Calculations on GaB3N2As2 (P3m1) with LDA yield a heat of formation of 0.3 eV/atom.

With RPBE+D3, we obtain for InSe (F-43m) a heat of formation of -0.3 eV/atom. In the lab, InSe (phase not stated) shows a formation enthalpy of -118 kJ/mol, or -0.6115 eV/atom (298.15 K).

Calculations on Cu2SbBr (P3m1) with PET-MAD-S 1.6 (machine-learned potential) (remark: doubtful: it includes the strain energy of another functional's geometry) yield a heat of formation of -0.1 eV/atom.

With PBEsol, we obtain for InAl2N2As (P3m1) a heat of formation of -0.8 eV/atom.

With PET-OMat-S (machine-learned potential), we obtain for PdRuGeSi (Pmn21) a heat of formation of -0.5 eV/atom.

With rSCAN, we obtain for Cd2SeTe (R3m) (remark: doubtful: it includes the strain energy of another functional's geometry) a heat of formation of -0.6 eV/atom.

Calculations on L12 AuCu3 with PET-OMAD-S (machine-learned potential) yield a heat of formation of 0.0 eV/atom. When it is measured, the formation enthalpy is -26.8 kJ/mol, or -0.0694 eV/atom (L12).

Calculations on Fe2Si (P63/mmc) with LDA (remark: doubtful: it includes the strain energy of another functional's geometry) yield a heat of formation of -0.3 eV/atom. Measurements on Fe2Si (phase not stated) find a formation enthalpy of -77.9 kJ/mol.

Calculations on GaB2N2P (P3m1) with r2SCAN yield a heat of formation of -0.4 eV/atom.

With LDA, we obtain for V3CrO8 (Immm) (remark: doubtful: it includes the strain energy of another functional's geometry) a heat of formation of -2.8 eV/atom.

Calculations on In8P5As3 (Pm) with SevenNet-l3i5 (machine-learned potential) yield a heat of formation of -0.2 eV/atom.

With RPBE, we obtain for Ti3Ta2Pt4Cu (P4mm) (remark: doubtful: it includes the strain energy of another functional's geometry) a heat of formation of -0.6 eV/atom.

With PBEsol, we obtain for SiTeO4 (Cmmm) a heat of formation of -1.6 eV/atom.

Calculations on Hg2HfZrSi2 (P-3m1) with LAK (remark: doubtful: it includes the strain energy of another functional's geometry) yield a heat of formation of 0.4 eV/atom.

With MACE-MPA-0+D3(BJ) (machine-learned potential), we obtain for Al2TeSe (R3m) a heat of formation of -0.5 eV/atom.

Calculations on MnFe3 (Cmmm) with PBE yield a heat of formation of 0.0 eV/atom.

Calculations on TaCr4CN4 (P3m1) with PBEsol (remark: doubtful: it includes the strain energy of another functional's geometry) yield a heat of formation of -0.7 eV/atom.

Calculations on YScGaN3 (Imm2) with r2SCAN (remark: doubtful: it includes the strain energy of another functional's geometry) yield a heat of formation of -1.4 eV/atom.

Calculations on SnWO5 (I4mm) with PBE (remark: doubtful: it includes the strain energy of another functional's geometry) yield a heat of formation of -1.7 eV/atom.

Calculations on WReS2Se2 (R3m) with optB88-vdW yield a heat of formation of -0.5 eV/atom.

With LDA, we obtain for WMoSTe3 (P3m1) (remark: doubtful: it includes the strain energy of another functional's geometry) a heat of formation of -0.3 eV/atom.

Calculations on ZrFe6Ge6 (P6/mmm) (spins ferromagnetic) with r2SCAN (remark: doubtful) yield a heat of formation of -0.2 eV/atom.

With PBEsol, we obtain for KBaInP2 (P-4m2) a heat of formation of -0.3 eV/atom.

Calculations on LiCu5 (P6/mmm) with PBEsol yield a heat of formation of 0.1 eV/atom.

Calculations on AgNiCu2Al4 (Pmmm) with PET-OMat-S (machine-learned potential) yield a heat of formation of -0.2 eV/atom.

Calculations on Rb2K2Se3S3 (Cm) with PW91 yield a heat of formation of -0.9 eV/atom.

Calculations on Mn6CdGaC2 (P4/mmm) with PBE yield a heat of formation of -0.1 eV/atom.

Calculations on MgHgS2 (R3m) with r2SCAN yield a heat of formation of -0.9 eV/atom.

Calculations on LuRe6Sn6 (P6/mmm) with PBE (remark: doubtful: it includes the strain energy of another functional's geometry) yield a heat of formation of 0.3 eV/atom.

With PBEsol, we obtain for Pb2RuSnO6 (P4/mmm) (remark: doubtful: it includes the strain energy of another functional's geometry) a heat of formation of -1.3 eV/atom.

Calculations on Ba2ScNbO6 (P4/mmm) with WC (remark: doubtful: it includes the strain energy of another functional's geometry) yield a heat of formation of -3.2 eV/atom.

Calculations on GeSn5O6 (Cm) with PBE yield a heat of formation of -1.2 eV/atom.